First-principles data

Crystal; Symmetry; System; Method; Remark; Result
Ru(0001), with a quarter layer of O in hcp hollows (2×2); -; "surface Ru atom (bonded to O and 9 Ru, and to B of the adsorbate; 1.2 Å below the adsorbate-free surface's top heavy atom) beside reacted BH3 (split into BH2 (on O and Ru) and H (on Ru)), coverage 0.99 per nm²"; r2SCAN+rVV10; other products may be lower; "bond distance R(Ru–O) 2.12 Å; min. Ru-Ru bond distance 2.57 Å; length of the longest ruthenium–ruthenium bond 2.80 Å; ruthenium–boron bond distance to the adsorbate 2.26 Å"
amorphous InGaZnO4 with a low mass density of 5.24 g cm⁻³; -; "O atom (bonded to 2 In and 2 Zn; 3.96 Å from the defect) at an O vacancy (charge 0; the missing O was bonded to 2 In and 2 Zn; nearest metals In at 1.5 Å, Zn at 2.3 Å, In at 2.3 Å, Zn at 3.3 Å and Ga at 3.4 Å)"; r2SCAN meta-GGA; "such values missed their lab check; a learned potential made the glass"; "C_Q(¹⁷O) 4.31 MHz; quadrupole asymmetry parameter η 0.37"
gas-phase dissociation MoCp(NH2)⁺ → MoCp + NH2⁺; -; -; ωB97M-V//ωB97X-D3(BJ); not checked against measurements; ΔE_diss(0 K) 9.35 eV
gas-phase reaction CHF3 → CF2 + HF; -; -; transition-state theory on ωB97M(2)//PBE0-D3(BJ) with Lindemann falloff; the same calculation in ωB97M-V missed its lab check on main-group rates; log10 of the first-order rate constant in s⁻¹ at 300 °C under 100 Pa of N2 -14.2
wurtzite AlN; P63mc; Li on Al's site, neutral, 2 unpaired electrons, averaged over directions; PBEsol (partly with r2SCAN force constants) + T-matrix and Boltzmann transport; "the same calculation in r2SCAN missed its lab check; leaves out scattering by the defect's spin or reorientation; the change in the bonds probably reaches beyond the atoms calculated; rough, as its electronic state depends on the k-points; sensitive to a small gap between the defect's levels"; "n_defect for a 10% reduction in κ_L at 300 K 5e+18 cm^-3; n_defect for a 50% reduction in κ_L at 300 K 6.3e+19 cm^-3"
CH3CHCH adsorbed on Al-terminated RuAl(100); -; -; r2SCAN+rVV10//rev-vdW-DF2; the same calculation in rev-vdW-DF2 missed its lab check; ΔE_form (ref. CH4(g) and H2(g)) 3.07 eV
Ag impurity at the fcc-Cu Σ13(510)[001] STGB; -; one solute atom per 0.98 nm²; r2SCAN meta-GGA; this method missed its lab check; solute binding energy at the most stable site relative to a substitutional site in bulk Cu, negative if bound -0.89 eV
Pt2Sn3; P63/mmc, no. 194; r2SCAN structure; r2SCAN meta-GGA; -; average Fermi velocity 9.75 ×10⁵ m/s